DFT results

DFT-r2SCAN run on 2H-MoS2 in P63/mmc, C on S's site next to N on S's site, 2H polytype, at the measured lattice, charge -1 finished: average Bader charge of 3 Mo atoms 1.9 Å from the defect center = 1.43 e, average Bader charge of 11 S atoms 3.5 Å from the defect center = -0.66 e
r²SCAN on r²SCAN+rVV10 geometries run on bare Mo(110), surface Mo atom (bonded to 10 Mo, and to O of the adsorbate; 0.1 Å above the adsorbate-free surface's top heavy atom; one of 6 alike) beside reacted H2O2 (split into 2 × OH (on Mo)), coverage 0.89 per nm² (remark: other products may be lower) finished: atoms-in-molecules (AIM) charge on Mo in the ground state = 0.15 e, Bader charge on core-ionised Mo, counting the hole's positive charge = -0.27 e, initial-state Mo 3d5/2 CLS range over like atoms (max − min) = 0.13 eV